Calculated properties

Q: What does PBEsol on rescaled r2SCAN geometries give for one chlorine atom introduced into the amorphous Ta4N5 structure (in one cell, at the most stable site, with nearby atoms Ta 2.52, Ta 2.54, N 2.65, N 2.65, N 2.73, Ta 2.73, Ta 2.96, Ta 3.17, Ta 3.20 Å away, without zero-point energy) (remark: not checked against measurements; the glass itself settled at a site, which makes this unsure; a most stable site has a host atom moved to another place, and a lower one may have been missed; a learned potential made the glass)?
A: The dissolution energy per atom from gaseous Cl2 at the most stable site is -0.76 eV.

Task: estimate the PBEsol on rescaled r2SCAN geometries result for one chlorine atom introduced into the amorphous Ru50Ta50 structure (mean over cells, without zero-point energy) (remark: not checked against measurements; a site's energy may be too low, if the glass itself settled; a learned potential made the glass).
Answer: dissolution energy per atom from gaseous Cl2 at the most stable site 0.56 eV

Q: What does RPBE on rescaled r2SCAN geometries give for one nitrogen atom introduced into the amorphous Ru50Ta50 structure (mean over cells, without zero-point energy) (remark: not checked against measurements; a learned potential made the glass)?
A: The dissolution energy per atom from gaseous N2 at the most stable site is -1.42 eV.

Task: estimate the PBEsol on rescaled r2SCAN geometries result for one hydrogen atom introduced into the amorphous Ir45Ta55 structure (in one cell, at the most stable site, with nearby atoms Ta 1.90, Ta 1.94, Ta 1.97, Ta 2.29 Å away, without zero-point energy) (remark: the same calculation in r2SCAN missed its lab check on diffusion barriers; a learned potential made the glass).
Answer: dissolution energy per atom from gaseous H2 at the most stable site -0.50 eV

Q: What does r2SCAN give for an extra B atom in amorphous Ta2N (in one cell, at the most stable site, with nearby atoms Ta 2.18, Ta 2.21, Ta 2.29, Ta 2.33, Ta 2.40, Ta 2.62 Å away, without zero-point energy) (remark: not checked against measurements; a learned potential made the glass)?
A: The solution energy at the most stable site (per atom, from α-rhombohedral B) is -1.11 eV.

Q: What does r2SCAN give for one oxygen atom introduced into the amorphous Ta4N structure (in one cell, at the most stable site, with nearby atoms Ta 2.11, Ta 2.12, Ta 2.14, Ta 2.16, Ta 2.20 Å away, without zero-point energy) (remark: not checked against measurements; a learned potential made the glass)?
A: The energy of solution per solute atom at the most favorable site with respect to gas-phase triplet O2 is -4.34 eV.

Task: estimate the r2SCAN result for one carbon atom introduced into the amorphous Ru50Ta50 structure (in one cell, at the most stable site, with nearby atoms Ru 2.11, Ta 2.13, Ru 2.15, Ta 2.15, Ta 2.19, Ta 2.26 Å away, without zero-point energy) (remark: not checked against measurements; a learned potential made the glass).
Answer: solution energy at the most stable site (per atom, from diamond) -0.78 eV